Simulation summary

With r2SCAN (on a learned potential's structures, which DFT didn't relax again where its forces were small, with any size correction from that potential's own relaxations), we obtain for chalcopyrite LiAlTe2 (ion: Li, by: vacancy, directions: 1) a migration barrier for Li by vacancies along the easiest path of 0.29 eV.